1. amorphous gallium zinc oxide with an atomic Ga:Zn ratio of 5:1, Ga atom (neighbours O at 1.83, 1.84, 1.86 and 1.87 Å; nearest metal Ga at 3.06 Å; 2.59 Å from the defect) at interstitial H (charge 0; as unbonded H; nearest metals Zn at 2.4 Å, Ga at 2.6 Å, Ga at 2.7 Å, Ga at 2.7 Å and Ga at 2.8 Å): r²SCAN (remark: a learned potential made the glass; this method's Ga and In couplings were 30 to 70% too small in two measured radicals; the isotropic part lacks core polarization; this form is never the stable one in HSE06) isotropic component of the ⁶⁹Ga hyperfine coupling tensor -42.6 MHz, smallest-magnitude ⁶⁹Ga A-tensor principal value -41.3 MHz, intermediate-magnitude ⁶⁹Ga A-tensor principal component -43.0 MHz, principal ⁶⁹Ga hyperfine coupling constant of largest magnitude -43.7 MHz